Computed values

crystal & system & theory & remark & log10 of the net rate per site in s⁻¹, ignoring competing reactions (150 °C) & log10 of the net rate per site in s⁻¹, ignoring competing reactions (250 °C) & log10 of the net rate per site in s⁻¹, ignoring competing reactions (350 °C) \\
\hline
bare NiAl(110) & reaction [C6H6N]* + Ru(EtCp)2 → EtCp* + [C6H6N]Ru(EtCp) (Ru(EtCp)2 = bis(ethylcyclopentadienyl)ruthenium) at a full inhibitor layer of aniline (bound by aniline → C6H6N* + ½ H2; 4.3 per nm²), 0.92 nm² cell, gas at 10 Pa & transition-state theory on r²SCAN+rVV10 & not checked against measurements; a structure isn't fully relaxed; a surface atom is drawn up, over an unknown barrier; from a constrained structure, not a true saddle; the final products' energy is unknown; with estimated vibrations & -58.1 & -47.1 & -39.5 \\
clean Ru(0001) & reaction CCTBA → C12H9Co2O6* + H* (by C-H scission; CCTBA = dicobalt hexacarbonyl tert-butylacetylene) at a full inhibitor layer of (dimethylamino)trimethylsilane (bound by SiMe3(NMe2) → SiC5H14N* + ½ H2; 1.9 per nm²), less one molecule per cell,, 1.57 nm² surface unit cell, gas-phase pressure of 10 Pa & transition-state theory on r²SCAN+rVV10 & not checked against measurements; an unconfirmed saddle; with estimated vibrations & 4.1 & 4.1 & 4.0 \\